trigonal GaB<sub>2</sub>As<sub>3</sub> in P3m1, on the lattice of GaB2P3 / LDA / density of states within about 0.2 eV of the Fermi level: 0.101 states/eV per atom